When Br5 I1 K2 Mo1 (space group I4mm, No. 107) is calculated with mBEEF, the computed bandgap is 0.2 eV. When Ge2 Nb1 Si2 Ti1 (space group F222, No. 22) is calculated with r²SCAN, the electronic DOS in a window of about ±0.2 eV centered on the Fermi energy is 0.275 states/eV per atom, the polycrystalline shear modulus in the Voigt-Reuss-Hill approximation is 115.8 GPa, the isotropic Young's modulus in the Voigt–Reuss–Hill (VRH) scheme is 276.7 GPa, the Voigt-Reuss-Hill Poisson ratio ν_VRH is 0.195, the longitudinal wave velocity of the polycrystalline aggregate is 6.983 km/s and the polycrystalline shear wave velocity is 4.300 km/s.